Computed values

With RPBE, we obtain for the point defect N_S in ordered GeS0.5Te0.5 [#160] (14.3% N doping) a calculated largest gap near EF of 0.560 eV and a calculated energy gap between occupied and unoccupied states of 0.000 eV.
With DFT (LDA), we obtain for the neutral point defect v_Se (next to 3 In) in ordered In0.25Ga0.75Se0.5S0.5 [#156] (supercell size: 32 atoms) a calculated largest gap near EF of 0.588 eV and a calculated energy gap between occupied and unoccupied states of 0.588 eV.
Calculations on the point defect C_N (site 2 of 4) in Si2GeN4 [#11] (substitution level 1/16) with HSE06@PBE yield a calculated largest gap near EF of 2.632 eV, a calculated energy gap between occupied and unoccupied states of 1.965 eV, a total magnetization of the cell of 1 μ_B and a largest local magnetic moment (spin contribution) of 0.225 μ_B.
With DFT (PBE), we obtain for a neutral Ti interstitial in ZrTi3O8 [Pm] (24-atom cell) a calculated largest gap near EF of 2.760 eV and a calculated energy gap between occupied and unoccupied states of 0.035 eV.
Calculations on the neutral point defect v_Sc in ScCu2AlO4 [#164] (supercell size: 32 atoms) with hybrid DFT (HSE06) yield a calculated largest gap near EF of 1.776 eV, a calculated energy gap between occupied and unoccupied states of 0.000 eV, a total magnetization of the cell of 3 μ_B and a largest local magnetic moment (spin contribution) of 0.292 μ_B.
With optB88-vdW, we obtain for TlSbO2 [#99] ((001) biaxial strain ε∥ = -2.25%, ordered-cell indexing) a calculated largest gap near EF of 1.259 eV and a calculated energy gap between occupied and unoccupied states of 1.259 eV.
Calculations on the neutral point defect v_Ga in ordered In0.5Ga0.5S [#160] (supercell size: 28 atoms) with DFT (LDA) yield a calculated largest gap near EF of 1.027 eV and a calculated energy gap between occupied and unoccupied states of 0.000 eV.
Calculations on KSrVO4 [#62] with DFT (PBE) yield a calculated largest gap near EF of 3.752 eV and a calculated energy gap between occupied and unoccupied states of 3.752 eV.
With DFT (PBEsol), we obtain for MgCdSnSiO6 [R3] a calculated largest gap near EF of 2.379 eV and a calculated energy gap between occupied and unoccupied states of 2.379 eV.
With vdW-DF-cx, we obtain for the point defect Pb_Cu in CuGaSiO4 [#9] (substitution level 1/6) a calculated largest gap near EF of 0.635 eV and a calculated energy gap between occupied and unoccupied states of 0.000 eV.
With WC, we obtain for the neutral point defect v_Sr in ordered Ba0.75Sr0.25S [#221] (supercell size: 32 atoms) (remark: doubtful: the moment doesn't fit the electron count, so bands are partly filled on this k-mesh) a calculated largest gap near EF of 2.514 eV and a calculated energy gap between occupied and unoccupied states of 0.000 eV.
With AM05, we obtain for B5P3As2 [Imm2] a calculated largest gap near EF of 0.957 eV and a calculated energy gap between occupied and unoccupied states of 0.957 eV.